* splitting of surface-bound Si₂H₆ into 2 surface-bound SiH₃ fragments on molybdenum(110) with a pre-existing fluorine coverage of 10.7 atoms per nm², surface cell area 1.12 nm²: optB88-vdW//rev-vdW-DF2 (remark: the same calculation in rev-vdW-DF2 missed its lab check on clean surfaces' barriers; the layer rearranges into a higher form than its reference, and a lower one may exist; an adsorbed state may be short-lived; the layer has a lower arrangement that the search missed; only an estimate, as no saddle converged; further bonds break past the saddle) reverse reaction barrier with respect to separately adsorbed products 3.13 eV
* zinc-blende ZnSe [F4̄3m, No. 216], Si_Se: r²SCAN Si–Se nearest-neighbour bond length for charge +4 2.45 Å, off-center displacement of Si (charge state +4) 2.07 Å, Si–Zn nearest-neighbour bond length for charge +2 2.34 Å, off-center displacement of Si (charge state +2) 1.11 Å, Si–Zn nearest-neighbour bond length for charge -1 2.30 Å, off-center displacement of Si (charge state -1) 0.06 Å
* the reaction Ru(cyclo[C(CH2CH2)CHCHCHCHCH])(CH2CHCHCH2)* → Ru(CH2CHCHCH2)* + cyclo[C(CH2CH2)CHCHCHCHCH]* on Ru(10-15): harmonic transition-state theory on optB88-vdW//rev-vdW-DF2 (remark: the same calculation in rev-vdW-DF2 missed its lab check on barriers; the barrier may be too low, as DFT didn't follow the whole path) log10 of the site-normalized backward rate constant in s⁻¹ at unit coverages, 300 °C 5.7
* InGaZnO₄ (IGZO) [P2/m, No. 10], Ga_Zn-N_O associate, Ga and Zn ordered in rows, charge 0, on the O site with 2 Ga at 1.89 to 1.90 Å and 2 Zn at 1.99 to 2.34 Å, atom: O with 1 Ga at 2.00 Å and 3 In at 2.17 to 2.19 Å, 2.0 Å from the defect: r²SCAN O Bader charge q (ground state) -1.29 e, Δq_Bader(O) relative to the pristine bulk -0.01 e
* HfO2 [Pca21], interstitial Ru: r²SCAN Bader charge of the Ru atom in charge state +5 1.98 e, Bader charge of the Ru atom in charge state +4 1.71 e, Bader charge of the Ru atom in charge state +3 1.37 e, Bader charge of the Ru atom in charge state +2 1.02 e, Bader charge of the Ru atom in charge state 0 0.31 e, Bader charge of the Ru atom in charge state -2 -0.41 e
* α-cristobalite SiO2(101) with 2.4 OSiMe3 and 2.4 OH per nm², O atom (in O3; bonded to O, and to C of the surface; accepting an H bond from O) of reacted O3 (turned into CH3O3 (with CH3 from the slab, on Si)), coverage 0.61 per nm²: r2SCAN+rVV10 (remark: one of several forms of this termination; other products may be lower) interatomic distance between bonded O atoms 1.41 Å, bond length between adsorbate O and surface C 1.43 Å, d(H···A) of the H-bond accepted from O 2.04 Å, perpendicular height above the outermost heavy atom of the adsorbate-free substrate -1.0 Å
* Ag [Fm-3m], V on Ag's site at the coherent twin boundary on (111): RPBE on r2SCAN geometries (remark: not checked against measurements) segregation energy at the site closest to the fault plane (negative = bound) 0.013 eV, E_seg at the most stable site near the fault, negative for binding 0.006 eV
* gas-phase reaction AlH2(NMe2) → AlH + HNMe2: ωB97M(2)//PBE0-D3(BJ) (remark: not checked against measurements; the program warned about an electronic state) one-step enthalpic barrier at 298 K 287.4 kJ/mol
* 4H-polytype SiC, (0001) surface with bilayer steps, remaining dangling bonds terminated by H, reaction BH3(g) → BH2* + H* (dissociative adsorption; BH2 goes to the C atom and H to the Si atom) at an atom of a step's edge and a top atom bonded to it (bare C and bare Si), 2.62 nm² surface cell: rev-vdW-DF2//r2SCAN+rVV10 (remark: not checked against measurements) reaction energy with the separated reactants as the zero of energy, to the product -3.09 eV
* β-silicon nitride, Feᵢ, total spin moment of 3 μB in the +1 charge state and 2 μB in the 0 charge state: DD-r2SCAN mass-weighted displacement ΔQ between charge states +1 and 0 0.70 amu^½ Å, largest atom displacement on changing charge state, +1/0 0.05 Å
* surface reaction CH₃CH₂C(C)(O)CHCHC_ads → CH₃CH₂C(O)CHCHC_ads + C_ads over Rh(211): harmonic transition-state theory on RPBE//rev-vdW-DF2 base-10 logarithm of the forward reaction rate constant in s⁻¹ at 200 °C 4.8, base-10 logarithm of the forward reaction rate constant in s⁻¹ at 300 °C 6.3, base-10 logarithm of the forward reaction rate constant in s⁻¹ at 400 °C 7.3, log10 of the site-normalized backward rate constant in s⁻¹ at unit coverages, 300 °C 0.7
* Ta (tantalum) [Im3̄m, No. 229], 1/2⟨111⟩ edge dislocation with an B interstitial, b = 1/2⟨111⟩, line direction ⟨112⟩, slip plane (110), defect spacing of 8.0 Å along the line: GGA-PBEsol (remark: the same calculation in r2SCAN missed its lab check) binding energy to the dislocation (positive = attractive) 1.02 eV